{"formula": "the Mo-terminated A15 Mo3Si(001) / 7 F atoms per nm² / Mo2Si-terminated A15 Mo3Si(001) junction", "case": "listed from the bottom up, close-packed rows parallel", "xc": "r2SCAN", "remark": "an idealized interface; a lower structure may exist", "Bader charge per area on the F (positive = electron loss) [e/nm²]": -5.3}